Compound, Symmetry, System, Functional, Remark, Result
HfSiO4, I41/amd, "N on O's site, charge 0, spin 1/2, about Cs symmetry, nucleus: O with 1 Si at 1.63 Å and 2 Hf at 2.11 to 2.28 Å, 2.82 Å from the atom with the most spin, mean of 2 alike", HSE06 hybrid DFT, -, isotropic ¹⁷O hyperfine coupling a -7.99 MHz; axial ¹⁷O hyperfine coupling b (A∥ = a + 2b) -3.74 MHz; net spin on the atom (in its Voronoi cell) 0.021 electrons; net s spin on the atom (in its PAW sphere) 0.001 electrons; net p spin on the atom (in its PAW sphere) 0.017 electrons
baddeleyite-type HfO₂, -, "Co dopant on a Hf site, charge -1, spin 2, about C1 symmetry, nucleus: O with 3 Hf at 2.12 to 2.22 Å and 1 Co at 2.17 Å, 2.17 Å from the atom with the most spin", DD-PBE0 on HSE06 geometries, -, isotropic ¹⁷O hyperfine coupling a -9.83 MHz; axial ¹⁷O hyperfine coupling b (A∥ = a + 2b) -3.75 MHz; quadrupole coupling eQVzz/h of ¹⁷O -1.33 MHz; net spin on the atom (in its Voronoi cell) 0.087 electrons
α-quartz SiO₂, -, "C dopant on an O site, charge +1, spin 1/2, about C1 symmetry, nucleus: O with 2 Si at 1.61 Å, 2.84 Å from the atom with the most spin", DD-PBE0 on HSE06 geometries, this charge is never the stable one, isotropic ¹⁷O hyperfine coupling a -9.97 MHz; axial ¹⁷O hyperfine coupling b (A∥ = a + 2b) -3.59 MHz; quadrupole coupling eQVzz/h of ¹⁷O -5.39 MHz; net spin on the atom (in its Voronoi cell) 0.020 electrons
monoclinic ZrO₂, "P2₁/c, No. 14", "Ge dopant on a Zr site, charge -1, spin 1/2, about C1 symmetry, nucleus: O with 1 Ge at 1.84 Å and 2 Zr at 2.10 to 2.17 Å, 1.84 Å from the atom with the most spin", DD-PBE0 on HSE06 geometries, this charge is never the stable one, isotropic ¹⁷O hyperfine coupling a -62.2 MHz; axial ¹⁷O hyperfine coupling b (A∥ = a + 2b) -13.1 MHz; quadrupole coupling eQVzz/h of ¹⁷O -4.63 MHz; net spin on the atom (in its Voronoi cell) 0.080 electrons